Calculated properties

[DFT (r2SCAN)] Zn4AuCu [C2/m]: shortest Zn–Zn distance = 2.65 Å, Cu–Zn nearest-neighbor distance = 2.67 Å, Au–Zn nearest-neighbor distance = 2.68 Å
[r²SCAN+rVV10] C11H10N4 [P-1]: C–H nearest-neighbor distance = 1.08 Å, C–N nearest-neighbor distance = 1.32 Å, shortest C–C distance = 1.38 Å
[r²SCAN+rVV10] C15H18N2O3 [P21]: H–N nearest-neighbor distance = 1.01 Å, H–O nearest-neighbor distance = 1.02 Å, C–H nearest-neighbor distance = 1.08 Å, C–O nearest-neighbor distance = 1.23 Å, C–N nearest-neighbor distance = 1.33 Å, shortest C–C distance = 1.38 Å
[DFT (r2SCAN)] InRhSb [F-43m]: Rh–In nearest-neighbor distance = 2.75 Å, Rh–Sb nearest-neighbor distance = 2.75 Å
[DFT (r2SCAN)] ScHTe [P-6m2]: Sc–H nearest-neighbor distance = 2.19 Å, Sc–Te nearest-neighbor distance = 2.97 Å
[r²SCAN+U+rVV10] Na6NiBr6Cl2 [Fm-3m]: Ni–Br nearest-neighbor distance = 2.61 Å, Na–Cl nearest-neighbor distance = 2.87 Å
[r²SCAN+rVV10] C21H19P [P1]: C–H nearest-neighbor distance = 1.08 Å, shortest C–C distance = 1.35 Å, C–P nearest-neighbor distance = 1.81 Å
[DFT (r2SCAN)] Ir2La2Ge2C [C2/m]: Ir–C nearest-neighbor distance = 1.88 Å, Ir–Ge nearest-neighbor distance = 2.50 Å, La–C nearest-neighbor distance = 2.80 Å
[r²SCAN+rVV10] Np3LaK4Te8 [R-3m]: Np–Te nearest-neighbor distance = 3.18 Å, La–Te nearest-neighbor distance = 3.22 Å, K–Te nearest-neighbor distance = 3.48 Å
[DFT (r2SCAN)] Mg3Zn4Al2 [C2/m]: shortest Zn–Zn distance = 2.53 Å, Zn–Al nearest-neighbor distance = 2.55 Å, Mg–Zn nearest-neighbor distance = 2.81 Å
[DFT (r2SCAN)] Rh5NiTa2 [Pbam]: Ta–Rh nearest-neighbor distance = 2.65 Å, Ni–Rh nearest-neighbor distance = 2.66 Å
[DFT (r2SCAN)] Zn2Co3Ta2 [R-3m]: Co–Zn nearest-neighbor distance = 2.42 Å, Ta–Co nearest-neighbor distance = 2.42 Å
[DFT (r2SCAN)] Mg2Pt3O8 [R-3m]: Pt–O nearest-neighbor distance = 2.00 Å, Mg–O nearest-neighbor distance = 2.13 Å
[DFT (r2SCAN)] La2ZnPdO6 [R-3]: Pd–O nearest-neighbor distance = 2.00 Å, Zn–O nearest-neighbor distance = 2.05 Å, La–O nearest-neighbor distance = 2.39 Å
[r²SCAN+U] IrRh2FeO8 [Cmmm]: Ir–O nearest-neighbor distance = 1.92 Å, Rh–O nearest-neighbor distance = 1.95 Å, Fe–O nearest-neighbor distance = 1.96 Å
[r²SCAN+rVV10] Pd2NaRb3As2 [Pm]: Pd–As nearest-neighbor distance = 2.40 Å, Na–Pd nearest-neighbor distance = 3.03 Å, Rb–As nearest-neighbor distance = 3.31 Å, Rb–Na nearest-neighbor distance = 3.41 Å
[DFT (r2SCAN)] SbP2O7 [P21/c]: P–O nearest-neighbor distance = 1.47 Å, Sb–O nearest-neighbor distance = 1.92 Å
[r²SCAN+rVV10] C12H10Cl2Cu2N2 [P21/c]: H–C nearest-neighbor distance = 1.08 Å, shortest C–C distance = 1.35 Å, N–C nearest-neighbor distance = 1.35 Å, N–Cu nearest-neighbor distance = 1.95 Å, Cu–Cl nearest-neighbor distance = 2.30 Å
[DFT (r2SCAN)] ZnBa2F6 [P21/c]: Zn–F nearest-neighbor distance = 2.00 Å, Ba–F nearest-neighbor distance = 2.63 Å
[r²SCAN+rVV10] C19H17NS2 [P-1]: C–H nearest-neighbor distance = 1.08 Å, C–N nearest-neighbor distance = 1.33 Å, shortest C–C distance = 1.39 Å, C–S nearest-neighbor distance = 1.76 Å
[DFT (r2SCAN)] ReLaSrN4 [P21/m]: Re–N nearest-neighbor distance = 1.80 Å, La–N nearest-neighbor distance = 2.47 Å, Sr–N nearest-neighbor distance = 2.66 Å
[DFT (r2SCAN)] Ru3MnNb2 [P63/mmc]: Mn–Ru nearest-neighbor distance = 2.49 Å, Nb–Ru nearest-neighbor distance = 2.87 Å
[DFT (r2SCAN)] Zn2Ag2Mg3P4 [P-3m1]: Ag–P nearest-neighbor distance = 2.40 Å, Zn–P nearest-neighbor distance = 2.48 Å, Mg–Ag nearest-neighbor distance = 2.84 Å, Mg–P nearest-neighbor distance = 2.86 Å
[DFT (r2SCAN)] HfCu3LiSe4 [P-43m]: Cu–Se nearest-neighbor distance = 2.50 Å, Hf–Se nearest-neighbor distance = 2.50 Å, Li–Se nearest-neighbor distance = 2.52 Å